First-principles data

Si dangling bond (backed by three C) with added SH near the interface of SiO2 on the polar faces of 4H-SiC (model 3), 0.7 Å into the 4H-SiC from interface 1, the Si face, (0001), of 4H-SiC against SiO2
functional: hybrid DFT (HSE06)
remark: one site in one model; shallow levels aren't counted; a lower structure may be missing; its depth differs with its charge
stable charge state across the 4H-SiC band gap: 0.00 e